{"compound": "OH adsorbed on hydroxylated wurtzite ZnO(10-10), with 3.0 terminal OH, 3.0 bridging OH and 3.0 H2O per nm²", "system": "molecular adsorption, coverage 0.75 nm⁻²", "method": "HSE06-D3//r²SCAN+rVV10", "remark": "not checked against measurements; the gap nearly closes, so it's sensitive to the cell and method; at best metastable, as a reacted form is lower in r2SCAN+rVV10", "adsorption energy (negative if bound) [eV]": -0.01}
{"compound": "amorphous Si₃N₄ surface with 4.3 NH₂ and 4.3 NH groups per nm²", "system": "Cl atom (bonded to Si; Cl-Si 2.04 Å; one of 4 alike) of intact adsorbed Si2Cl6, coverage 0.86 × 10¹⁴ cm⁻²", "method": "PBEsol ΔSCF on r²SCAN+rVV10 geometries", "remark": "its lab check passed, but had no case like this; one small patch, and a learned potential made the glass; the surface is metastable, as it has a lower form", "Cl 2p3/2 core ionization energy (relative to the vacuum level of the surface with no adsorbate, calibrated using one experimental peak) [eV]": 203.76}